r2SCAN+rVV10 gives TbMg(100) on a cubic ZnS(100) substrate, coincidence cell 2 (remark: this method failed a lab check: work of separation) a work of separation of 3.41 J/m².
r2SCAN+rVV10 predicts that Cu$_{3}$Au(100) on a ZrSi(010) substrate has a work of separation of 4.32 J/m², a shortest distance across the interface of 2.41 Å and a work function difference (Cu$_{3}$Au minus ZrSi) of -0.000266 eV.
r2SCAN+rVV10 predicts that LaMg$_{2}$(111) on a WSe$_{2}$(0001) substrate (remark: this method failed a lab check: work of separation) has a work of separation of 0.810 J/m².
r2SCAN+rVV10 predicts that Hf$_{2}$S(0001) on a NaInSe$_{2}$(10-14) substrate (remark: this method failed a lab check: work of separation) has a work of separation of 2.72 J/m².
r2SCAN+rVV10 gives Co$_{2}$MnGe(110) on a Rb$_{2}$Se(110) substrate (remark: this method failed a lab check: work of separation) a work of separation of 0.901 J/m².
r2SCAN+rVV10 predicts that rhombohedral InSe(0001) on an InP(111)A substrate, coincidence cell 2 has a work of separation of 0.525 J/m², a shortest distance across the interface of 2.36 Å and an interface dipole Δ of 0.460 eV.
r2SCAN+rVV10 predicts that AlInAs$_{2}$(001) [zincblende (100)] on a PbS(100) substrate has a work of separation of 0.763 J/m², a shortest distance across the interface of 2.77 Å and an interface dipole Δ of 0.480 eV.
r2SCAN+rVV10 gives Si(110) on an YAlO$_{3}$(001) substrate a work of separation of 2.08 J/m², a shortest distance across the interface of 1.77 Å and an interface dipole Δ of 2.30 eV.
r2SCAN+rVV10 predicts that Pm-3n Nb3Pt(110) on P42/nmc HfO2(100), fit 3 (remark: this method failed a lab check: work of separation) has a work of separation of 2.66 J/m².
r2SCAN+rVV10 gives CaPdF$_{6}$(01-12) on a BaAl$_{2}$O$_{4}$(10-10) substrate a work of separation of 1.24 J/m², a shortest distance across the interface of 1.75 Å and an interface dipole Δ of 1.17 eV.
r2SCAN+rVV10 predicts that RbAu(110) on a CsCl(110) substrate has a work of separation of 0.566 J/m², a shortest distance across the interface of 3.40 Å and an interface dipole Δ of 0.618 eV.
r2SCAN+rVV10 gives RbO(011) on a ZnTe(110) substrate a work of separation of 0.176 J/m², a shortest distance across the interface of 3.53 Å and an interface dipole Δ of -1.42 eV.